First-principles data

HSE06 run on sapphire (alumina), chromium incorporated on the aluminum sublattice, Q = -1, S = 2, ~C1 finished: net unpaired spin on all aluminum atoms combined = 0.04 electrons, net unpaired spin on all chromium atoms combined = 3.64 electrons, net unpaired spin on all oxygen atoms combined = 0.33 electrons